compound; space group; system; theory; remark; result
(11-20)-oriented C2HfIn2V3 surface; P3m1; thickness t = 6.1 Å; DFT (PBEsol); -; D(E) averaged from about 0.2 eV below to about 0.2 eV above EF 0.719 states/eV per atom
(110)-oriented C3Ti2W2 surface; C2/m; thickness t = 8.7 Å; r2SCAN+SOC; -; D(E) averaged from about 0.2 eV below to about 0.2 eV above EF 0.471 states/eV per atom
ZrTa2WC4; R3m; (11-20) surface, 4.7 Å film; DFT (PBEsol); -; D(E) averaged from about 0.2 eV below to about 0.2 eV above EF 0.540 states/eV per atom
(010)-oriented AlY2 surface; Pnma; thickness t = 5.1 Å; BEEF-vdW; -; D(E) averaged from about 0.2 eV below to about 0.2 eV above EF 1.779 states/eV per atom
Mg2PRu2; P4/mbm; -; r2SCAN+SOC; -; D(E) averaged from about 0.2 eV below to about 0.2 eV above EF 0.300 states/eV per atom
(11-20)-oriented F2TlV surface; R-3m; thickness t = 6.5 Å; hybrid DFT (HSE06); -; "D(E) averaged from about 0.2 eV below to about 0.2 eV above EF 0.222 states/eV per atom; spin polarization near the Fermi level 1.91 %; highest spin magnetic moment among all atomic sites 2.412 μ_B"
(101)-oriented L10 IrNb surface; -; thickness t = 11.4 Å; HISS; doubtful: the cells may differ in a second way, such as a distortion that only some of them made, so their differences needn't come from the stated change; D(E) averaged from about 0.2 eV below to about 0.2 eV above EF 0.440 states/eV per atom
FeCoPtNi; R3m; (11-20) surface, 7.8 Å film; DFT (PBEsol); -; "D(E) averaged from about 0.2 eV below to about 0.2 eV above EF 1.224 states/eV per atom; spin polarization near the Fermi level -67.23 %; highest spin magnetic moment among all atomic sites 2.994 μ_B"